Computed values

| compound | space group | system | method | ionization potential [eV] |
|---|---|---|---|---|
| hexagonal KZnSb (11-24) | P6_3/mmc | terminated by KZnSb over KZnSb, from the bulk band edges | HSE | 3.99 |
| monoclinic La3AsO3 (001) | C2/m | terminated by O over La, from the bulk band edges | HSE | 2.63 |
| monoclinic Ag2CdGeTeSe3 (111) | Cm | terminated by Se over Ge, Se and Ag, from the bulk band edges | r²SCAN+rVV10 | 5.27 |
| orthorhombic Ag3(NO3)2(N3) | Cmc2_1 | (110) slab, terminated by Ag over O, from the bulk band edges | HSE | 6.48 |